CsNi2S2(103) slab (I4/mmm, no. 139) by GGA-PBE -> WF 3.38 eV
CsIr2Si2(111) slab (Fddd, no. 70) by r²SCAN -> WF 2.37 eV
PrFeSi2(100) slab (P21/m, no. 11) by r²SCAN -> WF 3.01 eV
CuGaAl (R-3m), (0001) surface by r²SCAN -> WF 4.52 eV